Ru2Ni2Ge3Si (space group Pm, No. 6) by DFT-LDA => average volume per atom 13.4 Å³/atom